Calculated properties

SCAN predicts that LaYO$_3$ (lanthanum yttrium oxide) in P3m1 (+1.5% uniaxial strain along [0001]) has an average electron effective mass of 1.01 m₀.
revPBE gives CuIInP in I2$_1$2$_1$2$_1$ (+3% shear strain between [010] and [001]) (remark: doubtful: the differences between the cells may be largely numerical noise or rounding) an average electron effective mass of 0.07 m₀.
SCAN predicts that B$_5$GaN$_6$ in P$\bar{6}$2m (-2.4% biaxial strain in the (11-20) plane) has an average electron effective mass of 0.69 m₀.
r²SCAN+rVV10 predicts that O$_8$Ti$_3$Zr in C222 (+1.5% uniaxial strain along [010], other dimensions held) has an average electron effective mass of 0.72 m₀.
DFT (PBE) predicts that Al$_3$InO$_8$Zn$_2$ in Cm (-4.5% biaxial strain in the (100) plane, other dimensions held) has an average electron effective mass of 0.33 m₀.
vdW-DF-C09 predicts that MoSSe in P$\bar{6}$m2 has an average electron effective mass of 0.65 m₀.
DFT (PBE) predicts that Ge$_2$Lu$_2$O$_5$ in P$\bar{3}$m1 has an average electron effective mass of 0.41 m₀.
DFT (PBE) predicts that Cu$_3$NaS$_2$ in C2/m has an average electron effective mass of 0.19 m₀.
LAK predicts that HfZr3O8 in Pmmm (remark: doubtful) has an average electron effective mass of 0.84 m₀.
optB86b-vdW predicts that BiO$_6$Pb$_2$Sc in Imm2 has an average electron effective mass of 0.65 m₀.
BLYP gives InF$_3$ (indium fluoride) in Pm$\bar{3}$m an average electron effective mass of 0.38 m₀.
r2SCAN meta-GGA gives As$_3$Ga$_7$InP$_5$ in Cm an average electron effective mass of 0.08 m₀.
DFT-LDA gives Mo$_2$SeTe$_3$ in P3m1 (-1.2% biaxial strain in the (0001) plane) an average electron effective mass of 0.48 m₀.
DFT (PBE) gives GeMg$_2$O$_6$Ti in R3 (-0.5% biaxial strain in the (0001) plane) an average electron effective mass of 1.39 m₀.
DFT (PBE) predicts that Ge3HfO8 in Immm (+1.5% uniaxial strain along [010]) has an average electron effective mass of 0.23 m₀.
r2SCAN meta-GGA gives Bi$_2$MgO$_6$Sn in Cm an average electron effective mass of 0.63 m₀.